DFT results

Ti2CN [P4/mmm], +1% biaxial strain in the (001) plane / MACE-MPA-0 (machine-learned potential) / energy relative to the unstrained structure 4.187 meV atom⁻¹ / mean in-plane normal stress in the tension-positive convention 6.653 GPa
NdVZn5 [No. 62] / GGA-PBE / formation energy per atom -0.1 eV atom⁻¹
TiTa4VC4 [No. 12] / PET-OMat-S (machine-learned potential) / average volume per atom 12 Å³ per atom
Zr3HfO8 [R-3m], at 20 GPa / GGA-PBEsol / ΔV/V -6.490 %
ordered Li0.5Na0.5InSe2 [No. 82] / GGA-PBEsol / effective mass of electrons 0.21 m_0
Ba2YGaS5 [No. 36] / TPSS / calculated VBM–CBM gap 1.8 eV
PbTi2SnO6 [No. 123] / PBE0 / calculated minimum direct band gap 2.777 eV
ScInAl2O6 [No. 164], at 3 GPa / TPSS / hole effective mass mh* harmonically averaged over directions 1.562 m_0
La3Al5MnO14 [No. 150] / r²SCAN / net magnetization 0.1 μB per atom
Heusler MnCo2Ge, cell parameters taken from MnCo2Si / GGA-PBEsol / elastic Debye temperature θD 541.9 K
ordered InP0.5As0.5 [No. 6] / PET-OMat-S (machine-learned potential) / bulk modulus B0 53 GPa
ZnO [F-43m], -1% biaxial strain in the (111) plane / Tersoff (force field) / lowest optical-branch frequency at the BZ center (negative for an imaginary mode) 668.4 1/cm
ordered Zr0.5Ti0.5Si [No. 26] / r²SCAN / lattice constant a 3.716 Å / unit cell dimension b 10.30 Å / c lattice constant 6.798 Å / ρ 4.983 g/cm^3 / mean nearest-neighbor separation 2.535 Å
YSc4GaN6 [No. 65], (010) plane strained biaxially by +1.6% / r²SCAN / d_max from Ga to its first coordination shell 2.318 Å / perpendicular strain ε⊥ along the (010) normal -1.013 %
TaNb3O8 [P2/m] / SevenNet-0 (machine-learned potential) / average volume per atom 12 Å³ per atom
TaW3S8 [Pmm2] / GFN1-xTB (tight binding) / mean density of states in a window of roughly ±0.4 eV centred on EF 0.285 states/eV per atom / Hill-averaged shear modulus GH 32.90 GPa / isotropic Young's modulus in the Voigt–Reuss–Hill (VRH) scheme 84.10 GPa / Poisson's ratio (Hill) 0.278
In2Ga5As7 [No. 160], (0001) plane strained biaxially by -1% / LDA / average volume per atom 23 Å³ per atom
BaPd5 [P6/mmm] / CHGNet 0.3.0 (machine-learned potential) / average volume per atom 20 Å³ per atom
Re5FeSn2 [No. 38], at 15 GPa / MACE-MPA-0 (machine-learned potential) / average volume per atom 15 Å³ per atom
HfSi2O6 [C2] / SevenNet-l3i5 (machine-learned potential) / formation energy per atom -3.0 eV atom⁻¹
LiPbAlP2 [Pmmm] / GGA-PBEsol (remark: without LO-TO splitting) / highest phonon wavenumber at q = 0 (without LO–TO splitting) 435 1/cm
ordered Mg0.5Zn0.5O [No. 8], +1.5% strain along the [100] axis, no transverse cell relaxation / LDA / effective mass of electrons 0.25 m_0
AlB5N6 [No. 38] / GFN1-xTB (tight binding) (remark: doubtful: it relaxed to a cell whose proportions differ from the given one's by over 8%) / calculated VBM–CBM gap 1.0 eV
RbAlO2 [Fd-3m], +2.4% biaxial strain in the (001) plane, other dimensions held / HSE06@PBE / calculated minimum direct band gap 4.839 eV